First-principles data

* monoclinic gallium oxide, pair made of nitrogen at the oxygen position and titanium at the gallium position, charge 0, on the O site with 3 Ga at 1.84 to 1.94 Å and the Ga site with 6 O at 1.94 to 2.07 Å: r²SCAN average net Bader charge of 2 oxygen atoms at a distance of 2.3 Å from the defect centre -1.27 e, average net Bader charge of 2 oxygen atoms at a distance of 2.4 Å from the defect centre -1.31 e, average net Bader charge of 2 gallium atoms at a distance of 2.5 Å from the defect centre 1.85 e, average net Bader charge of 2 oxygen atoms at a distance of 3.0 Å from the defect centre -1.30 e, net Bader charge of one oxygen atom located 3.1 Å from the centre of the defect -1.32 e, net Bader charge of one oxygen atom located 3.2 Å from the centre of the defect -1.30 e
* OH-terminated α-cristobalite SiO2(101) bearing 4.9 single Si–OH groups per square nanometer, surface O atom (bonded to Si, and to Ga of the adsorbate; accepting an H bond from O; 0.4 Å below the adsorbate-free surface's top heavy atom) beside the adsorbed product of the step O-GaEt2* + O3 → O-GaEt(CH2CH2-OOOH)* (earlier: GaEt3 binds at O-H and loses Et as C2H6), coverage 0.61 per nm²: r²SCAN on r²SCAN+rVV10 geometries (remark: the product may have lower forms) Bader atomic charge q(O) in the electronic ground state -1.51 e, Bader charge on O in the core-hole state, including the charge of the hole -0.86 e